Calculated properties

PBEsol gives GaScO3 [R3m] (in the GaAlO3 lattice) a lowest ω_opt(Γ) (< 0 if imaginary) of 97.67 cm^-1, a relative permittivity ε_r (electronic contribution, averaged over directions) of 4.641, a long-wavelength index of refraction (isotropic average) of 2.154 and an extraordinary minus ordinary refractive index of -0.057.
PBEsol gives LiCrSe2 [R-3m] a lowest ω_opt(Γ) (< 0 if imaginary) of 145.6 cm^-1.
SevenNet-0 (machine-learned potential) gives TaNb2Cu2Al7 [Cm] a lowest ω_opt(Γ) (< 0 if imaginary) of 75.81 cm^-1.
r2SCAN predicts that ScMnH5 [C2/c] (remark: doubtful) has a lowest ω_opt(Γ) (< 0 if imaginary) of -240.9 cm^-1.
PET-OMat-S (machine-learned potential) gives Co4Cu5Ni [P2/m] a lowest ω_opt(Γ) (< 0 if imaginary) of 63.15 cm^-1.
MACE-MPA-0+D3(BJ) (machine-learned potential) predicts that C3H3BrN2O3 [P2_1/m] has a lowest ω_opt(Γ) (< 0 if imaginary) of -33.06 cm^-1.
SevenNet-l3i5 (machine-learned potential) gives WAs2 [I4/mcm] a lowest ω_opt(Γ) (< 0 if imaginary) of 61.31 cm^-1.
PET-MAD-S 1.6 (machine-learned potential) predicts that HfAgF6 [Fm-3m] has a lowest ω_opt(Γ) (< 0 if imaginary) of 19.36 cm^-1.
MACE-MPA-0 (machine-learned potential) gives LiLuPdGe [F-43m] a lowest ω_opt(Γ) (< 0 if imaginary) of 120.0 cm^-1.
MACE-MPA-0 (machine-learned potential) predicts that WPd2Pt [I4/mmm] has a lowest ω_opt(Γ) (< 0 if imaginary) of 84.20 cm^-1.
SevenNet-l3i5 (machine-learned potential) predicts that In2CoSn [P6_3/mmc] has a lowest ω_opt(Γ) (< 0 if imaginary) of 26.20 cm^-1.
rVV10 gives CBr3F [Pnma] (external pressure of 6 GPa) a lowest ω_opt(Γ) (< 0 if imaginary) of 41.50 cm^-1.